r2SCAN+rVV10 predicts that tetragonal BaMoO₄(101) grown on monoclinic LuTaO₄(010) has an ideal work of separation of 0.64 J m-2, a minimum interfacial distance of 2.21 Å and an interfacial dipole of -2.51 eV. DFT (r2SCAN) gives the AlN(000-1)/OsO₂ interface a γ_int of -3.59 J m-2. r2SCAN+rVV10 with HSE06 band edges gives the rhombohedral Al₄C₃(0001)/cubic Cu₂O(111) interface a band offset VBM(Al₄C₃) − VBM(Cu₂O) of -0.42 eV and a band offset CBM(Al₄C₃) − CBM(Cu₂O) of -0.23 eV. r2SCAN with HSE06 band edges predicts that the SiGe(110)/CuAl interface (remark: this method failed its lab check) has a φBn of 0.79 eV and a φBp of 0.25 eV. r2SCAN with HSE06 band edges gives the InGaAs₂(001)/YCu₅ interface (remark: this method failed its lab check) a φBn of -0.44 eV and a φBp of 0.95 eV. DFT (r2SCAN) predicts that the GaN(0001)/TiOs interface has a γ_int of 2.01 J m-2. r2SCAN+rVV10 with HSE06 band edges predicts that the cubic ScF₃(110)/tetragonal LaCuOS(102) interface has a band offset VBM(ScF₃) − VBM(LaCuOS) of -5.64 eV and a band offset CBM(ScF₃) − CBM(LaCuOS) of 0.30 eV. r2SCAN+rVV10 gives monoclinic Lu₂WO₆(100) grown on orthorhombic MoO₃(100) an ideal work of separation of 0.40 J m-2, a minimum interfacial distance of 2.37 Å and an interfacial dipole of -0.01 eV. r2SCAN+rVV10 gives cubic NdB₆(111) grown on trigonal AlAsO₄(0001) (remark: this method failed a lab check: work of separation) an ideal work of separation of 0.73 J m-2. r2SCAN+rVV10 predicts that tetragonal InGaP₂(112) [zincblende (110)] grown on tetragonal InGaAs₂(112) [zincblende (110)], lattice match 2 has a work of separation W_sep of 1.66 J m-2, a minimum distance across the interface of 2.39 Å and an interfacial dipole of 0.10 eV. r2SCAN+rVV10 predicts that cubic MgPd(100) grown on cubic TaN(100) has an ideal work of separation of 2.44 J m-2, a minimum interfacial distance of 2.16 Å and a junction contact potential of 1.51 eV. DFT (r2SCAN) predicts that K on α-Ga2O3(11-20) has a γ_int of -0.66 J m-2. DFT (r2SCAN) gives amorphous Al₂O₃ with a crystalline Nb₃AlN₄ metal gate (remark: a learned potential made the glass; this method failed its lab check) an effective work function of the metal on the dielectric of 4.135 eV. DFT (r2SCAN) predicts that amorphous ZrO₂ with a crystalline Zr₃TiN₄ metal gate (remark: a learned potential made the glass; this method failed its lab check) has an effective work function of the metal on the dielectric of 3.514 eV. DFT (r2SCAN) predicts that the AlGaAs₂(001)/TiNi₂Ga interface has a γ_int of 0.91 J m-2. r2SCAN+rVV10 predicts that a Pt(111) coating on B-terminated ReB₂(0001) (rhenium diboride type) has an ideal work of separation of 3.66 J m-2, a W_adh (upper limit 2 × metal surface energy) of 3.66 J m-2 and a metal–substrate distance of 1.22 Å. r2SCAN+rVV10 gives hexagonal Zr(0001) grown on rhombohedral RbLuO₂(0001) a minimum interfacial distance of 4.00 Å and an interfacial dipole of 2.84 eV. dielectric-dependent PBE0 predicts that amorphous La₀.₆Al₀.₄O₁.₅ on GaN (remark: a learned potential made the glass) has a theoretical insulator band gap of 5.968 eV. r2SCAN+rVV10 gives hexagonal Co(10-11) grown on tetragonal CaO₂(001) a minimum interfacial distance of 1.83 Å and an interfacial dipole of -0.65 eV. r2SCAN with hybrid band edges predicts that amorphous Hf₀.₈Mg₀.₂O₁.₁N₀.₄₇ on GaN (remark: a learned potential made the glass; this method failed a lab check: barrier for electrons) has a band offset CBM(Hf₀.₈Mg₀.₂O₁.₁N₀.₄₇) − CBM(GaN) of 1.29 eV. r2SCAN+rVV10 gives orthorhombic Cu₂HgSiS₄(010) grown on cubic CsH(100) an ideal work of separation of 0.38 J m-2, a minimum interfacial distance of 1.55 Å and an interfacial dipole of 1.30 eV. r2SCAN+rVV10 predicts that RuO₂(110)/single-layer h-BN has an unrelaxed work of separation W_sep of 0.350 J m-2, an interlayer spacing at the contact of 2.577 Å, a contact work function of 5.483 eV and a ΔE_vac on adding the sheet of -0.183 eV. hybrid DFT (HSE06) predicts that Be in place of Ga at the interface of Pd(001) on GaAs(001) (1.56×10¹⁴ per cm²) (remark: a nearly equal site gives another shift; a lone dopant may differ; an idealized interface; the same calculation in r2SCAN failed its lab check on Si and Ge) has an electron SBH of 0.80 eV and a p-type Schottky barrier height of 0.55 eV. r2SCAN with HSE06 band edges predicts that the β-Ga₂O₃(010)/VPd₂ interface (remark: this method failed its lab check) has a φBn of 0.25 eV and a φBp of 3.93 eV.